With vdW-DF2, we obtain for the Pd_Ag defect in Al4Ag in I4/mmm (1 of 5 replaced) (remark: doubtful) a near-Fermi-level density of states (DOS, window half-width ≈ 0.4 eV) of 0.359 states/eV per atom.

With DFT (LDA), we obtain for the Ti_Ta defect in AlB2-type tantalum diboride in P6/mmm (1 of 8 replaced) a near-Fermi-level density of states (DOS, window half-width ≈ 0.4 eV) of 0.306 states/eV per atom.